Q: What does PET-MAD-S 1.6 (machine-learned potential) give for monoclinic platinum palladium phosphide (PtPd3P) (space group C2/m, #12)?
A: The compression modulus is 162 GPa.

Q: What does HSE06 give for monoclinic Pb2Zn2GeO8 (space group C2/m, #12)?
A: The calculated band gap is 1.78 eV.

Task: estimate the PBEsol result for orthorhombic lead zinc oxide (PbZn2O3) (space group Immm, #71) (in the unit cell of BaZn2O3).
Answer: isotropic shear modulus μ (Hill approximation) 38.67 GPa, E_VRH 103.9 GPa, Poisson's ratio (Voigt–Reuss–Hill average) 0.343, longitudinal wave velocity of the polycrystalline aggregate 4.452 km/s and speed of sound (shear waves, polycrystal) 2.176 km/s

Task: estimate the HLE16 result for HgB2C8N8 (space group P-3m1) (remark: doubtful).
Answer: harmonic mean of the directional hole effective masses 4.346 m₀